Computed values

| compound | symmetry | method | result |
|---|---|---|---|
| Ca3GeO | Pnma | DFT (r2SCAN) | crystallographic density Dx 3.32 g/cc; energy above the lowest-energy combination of other phases -21 meV/atom; cohesive energy 4.34 eV atom⁻¹ |
| bismuth cadmium selenide Bi2CdSe4 | Fd-3m | r²SCAN+rVV10 | shear modulus μ 13 GPa; elastic modulus (E) 37 GPa |
| IrCu2Zn5 intermetallic | P4/mmm | DFT (r2SCAN) | mean atomic volume 13.0 Å3/atom |
| barium technetium oxide Ba4TcO6 | I4/mmm | DFT (r2SCAN) | formation enthalpy -2.64 eV atom⁻¹ |